Calculated properties

At the PBEsol ΔSCF on r2SCAN+rVV10 geometries level, a surface O atom (bonded to 3 Al, and to B of the adsorbate; 0.1 Å above the adsorbate-free surface's top heavy atom) beside intact adsorbed BMe3 on bare α-Al2O3(0001) (coverage 0.73 per nm²) (remark: its lab check passed, but had no case like this) shows a core-level O 1s binding energy (from the vacuum level of the adsorbate-free surface, calibrated to one measured line) of 536.55 eV and a core-level O 1s binding-energy shift (relative to the substrate's own line) of 1.09 eV.
According to HSE06 ΔSCF on r2SCAN+rVV10 geometries, a surface O atom (bonded to Si, and to Ti of the adsorbate; 0.5 Å below the adsorbate-free surface's top heavy atom; one of 2 alike) beside the adsorbed product of the step O-H* + O-TiI3* → (O)2TiI2* + HI (earlier: TiI4 binds at O-H and loses I as HI) on a-SiO<sub>2</sub> (4.1 OH/nm²) (surface coverage 0.69 nm⁻²) (remark: its lab check passed, but had no case like this; one small patch, and a learned potential made the glass; the surface is metastable, as it has a lower form; the product may have lower forms) has a core-level O 1s binding energy (from the vacuum level of the adsorbate-free surface, calibrated to one measured line) of 537.33 eV and a core-level O 1s binding-energy shift (relative to the substrate's own line) of -0.84 eV.